Simulation summary

| compound | symmetry | functional | lowest optical phonon frequency at Γ from r2SCAN+U (negative if imaginary) [1/cm] | highest Γ-point phonon frequency without LO-TO splitting (r2SCAN+U) [1/cm] | lowest vibrational frequency among modes that double the unit cell (r2SCAN with Hubbard U, negative for an unstable mode) [1/cm] | wavenumber of the largest imaginary mode at the r²SCAN+U level (written as negative, 0 if absent) [1/cm] | maximum phonon frequency (r2SCAN+U) [1/cm] | average phonon frequency (r2SCAN+U) [1/cm] |
|---|---|---|---|---|---|---|---|---|
| monoclinic MnBa₂O₃ | #15 | harmonic phonons (r2SCAN+U, with PBEsol+U's Born charges) | 56 | 591 | 34 | 0 | 606 | 221 |